Computed values

DFT-PBEsol predicts that a Pt<sub>3</sub>S<sub>2</sub>Se<sub>2</sub>Te<sub>2</sub>(110) slab in No. 12 (11.0 Å film) has a mean distance to the nearest neighbour of 2.417 Å, a distance between the film's outermost nuclei of 9.565 Å and a shortest distance between two atoms of 2.268 Å. DFT-PBEsol predicts that a (110) film of InGaAs2 (about 8 Å thick, with Sb for the outermost As) has a mean distance to the nearest neighbour of 2.521 Å, a height between the outermost atoms of 7.532 Å and a distance from a replaced site to the nearest atom of the rest of the film of 2.581 Å. DFT-r2SCAN gives the (010) surface of Hf3Zr6N in Cmc21 (8.4 Å film) a mean distance to the nearest neighbour of 2.480 Å, a distance between the film's outermost nuclei of 6.406 Å and a shortest distance between two atoms of 2.147 Å. DFT-PBEsol gives a 2D sheet of Sn<sub>2</sub>GeS<sub>2</sub>Se<sub>4</sub> a mean distance to the nearest neighbour of 2.539 Å, a height between the outermost atoms of 3.211 Å, a lattice constant a of 7.363 Å, a lattice constant b of 9.698 Å, a mean distance from Sn to its 6 nearest neighbours of 2.640 Å and a mean distance from Ge to its 6 nearest neighbours of 2.550 Å. DFT-HSE06 predicts that a Zn<sub>5</sub>SSe<sub>3</sub>Te(11-20) slab in No. 160 (4.0 Å film) has a mean distance to the nearest neighbour of 2.367 Å, a distance between the film's outermost nuclei of 2.908 Å and a shortest distance between two atoms of 2.258 Å. DFT-HSE06 predicts that a HfO<sub>2</sub>(100) slab in No. 31 (5.1 Å film) has a mean distance to the nearest neighbour of 2.015 Å, a distance between the film's outermost nuclei of 3.834 Å and a shortest distance between two atoms of 1.978 Å. DFT-r2SCAN gives a FeTaZr<sub>2</sub>(110) slab in No. 99 (4.4 Å film) a mean distance to the nearest neighbour of 2.569 Å, a distance between the film's outermost nuclei of 2.214 Å and a shortest distance between two atoms of 2.374 Å. HSE06+D3 gives a 2D sheet of SnTiSe<sub>4</sub> in No. 13 (2 layers) a mean distance to the nearest neighbour of 2.566 Å, a height between the outermost atoms of 9.372 Å and a mean spacing of the layers of 6.307 Å. DFT-HSE06 predicts that the (010) surface of La2ZnIrO6 in P21/c (11.5 Å film) has a mean distance to the nearest neighbour of 2.062 Å, a distance between the film's outermost nuclei of 10.59 Å and a shortest distance between two atoms of 1.912 Å. DFT-r2SCAN gives a (010) slab of RbKAu2 in Amm2 (4.7 Å thick film) a mean distance to the nearest neighbour of 3.068 Å, a distance between the film's outermost nuclei of 3.586 Å and a shortest distance between two atoms of 2.827 Å. DFT-r2SCAN gives a NiYSiN(100) slab in No. 129 (9.0 Å film) a mean distance to the nearest neighbour of 2.003 Å, a distance between the film's outermost nuclei of 7.591 Å and a shortest distance between two atoms of 1.730 Å. DFT-PBEsol gives the (100) surface of Fe4ZnGa in C2/m (7.0 Å film) (remark: doubtful: the cells may differ in a second way, such as a distortion that only some of them made, so their differences needn't come from the stated change) a mean distance to the nearest neighbour of 2.405 Å, a distance between the film's outermost nuclei of 5.147 Å and a shortest distance between two atoms of 2.361 Å. DFT-HSE06 predicts that a Pb<sub>2</sub>UTeO<sub>8</sub>(001) slab in No. 14 (7.9 Å film) has a mean distance to the nearest neighbour of 1.953 Å, a distance between the film's outermost nuclei of 7.628 Å and a shortest distance between two atoms of 1.790 Å. DFT-r2SCAN predicts that a MnMoTa<sub>2</sub>(110) slab in No. 123 (4.4 Å film) has a mean distance to the nearest neighbour of 2.617 Å, a distance between the film's outermost nuclei of 2.209 Å and a shortest distance between two atoms of 2.606 Å. DFT-HSE06 predicts that a Cd<sub>4</sub>Se<sub>3</sub>Te(11-20) slab in No. 160 (4.4 Å film) has a mean distance to the nearest neighbour of 2.602 Å, a distance between the film's outermost nuclei of 3.045 Å and a shortest distance between two atoms of 2.574 Å. DFT-HSE06 gives a CsPSSe<sub>2</sub>(110) slab in No. 71 (5.7 Å film) a mean distance to the nearest neighbour of 2.445 Å, a distance between the film's outermost nuclei of 2.845 Å and a shortest distance between two atoms of 2.130 Å. DFT-HSE06 gives an YCaO<sub>2</sub>Cl(010) slab in No. 12 (5.9 Å film) a mean distance to the nearest neighbour of 2.281 Å, a distance between the film's outermost nuclei of 4.323 Å and a shortest distance between two atoms of 2.119 Å. DFT-HSE06 gives a CaGeSeO<sub>6</sub>(11-20) slab in No. 149 (7.3 Å film) a mean distance to the nearest neighbour of 1.790 Å, a distance between the film's outermost nuclei of 6.801 Å and a shortest distance between two atoms of 1.622 Å. r2SCAN+D3(BJ) predicts that a sheet of ZrSnS2Te2 in Pm (2 layers) has a mean distance to the nearest neighbour of 2.663 Å, a height between the outermost atoms of 9.749 Å and a mean spacing of the layers of 6.482 Å. DFT-r2SCAN gives an AuPtCaSr(110) slab in No. 216 (7.6 Å film) a mean distance to the nearest neighbour of 3.057 Å, a distance between the film's outermost nuclei of 5.551 Å and a shortest distance between two atoms of 2.944 Å. DFT-PBEsol gives a FeF<sub>2</sub>(100) slab in No. 12 (7.7 Å film) (remark: not the ground state) a mean distance to the nearest neighbour of 1.986 Å, a distance between the film's outermost nuclei of 7.241 Å and a shortest distance between two atoms of 1.942 Å. DFT-r2SCAN gives a ZrGe<sub>3</sub>(001) slab in No. 63 (9.6 Å film) a mean distance to the nearest neighbour of 2.576 Å, a distance between the film's outermost nuclei of 7.826 Å and a shortest distance between two atoms of 2.467 Å. DFT-r2SCAN predicts that a Pb<sub>3</sub>S<sub>2</sub>Se(010) slab in No. 11 (4.2 Å film) has a mean distance to the nearest neighbour of 2.730 Å, a distance between the film's outermost nuclei of 2.189 Å and a shortest distance between two atoms of 2.707 Å. DFT-HSE06 predicts that a Zn<sub>2</sub>Hg<sub>2</sub>CdS<sub>5</sub>(11-20) slab in No. 160 (6.0 Å film) has a mean distance to the nearest neighbour of 2.387 Å, a distance between the film's outermost nuclei of 4.527 Å and a shortest distance between two atoms of 2.257 Å. DFT-PBEsol predicts that the (100) surface of DyNiSb2 in P4/nmm (4.3 Å film) has a mean distance to the nearest neighbour of 2.648 Å, a distance between the film's outermost nuclei of 3.149 Å and a shortest distance between two atoms of 2.499 Å. r2SCAN+D3(BJ) gives a sheet of WMoS2Se2 in Pmc21 (2 layers) a mean distance to the nearest neighbour of 2.442 Å, a height between the outermost atoms of 9.868 Å and a mean spacing of the layers of 6.443 Å. DFT-r2SCAN predicts that a GaZn<sub>3</sub>Cu(100) slab in No. 63 (8.6 Å film) has a mean distance to the nearest neighbour of 2.546 Å, a distance between the film's outermost nuclei of 6.805 Å and a shortest distance between two atoms of 2.490 Å. DFT-r2SCAN gives an AuK<sub>2</sub>Cs<sub>3</sub>As<sub>2</sub>(11-20) slab in No. 166 (11.9 Å film) a mean distance to the nearest neighbour of 3.074 Å, a distance between the film's outermost nuclei of 9.656 Å and a shortest distance between two atoms of 2.513 Å. DFT-r2SCAN predicts that a SnIn<sub>6</sub>Au<sub>2</sub>(10-10) slab in No. 164 (8.0 Å film) has a mean distance to the nearest neighbour of 2.821 Å, a distance between the film's outermost nuclei of 6.546 Å and a shortest distance between two atoms of 2.684 Å. DFT-r2SCAN gives a Pt<sub>2</sub>B(010) slab in No. 58 (11.2 Å film) a mean distance to the nearest neighbour of 2.126 Å, a distance between the film's outermost nuclei of 10.03 Å and a shortest distance between two atoms of 2.082 Å. DFT-HSE06 gives the (110) surface of K2MnHgCl6 in P-1 (3.6 Å film) (remark: not the ground state) a mean distance to the nearest neighbour of 2.521 Å, a distance between the film's outermost nuclei of 2.347 Å and a shortest distance between two atoms of 2.317 Å. DFT-HSE06 gives a MnLaSbO<sub>6</sub>(11-20) slab in No. 149 (5.1 Å film) a mean distance to the nearest neighbour of 1.879 Å, a distance between the film's outermost nuclei of 4.661 Å and a shortest distance between two atoms of 1.694 Å.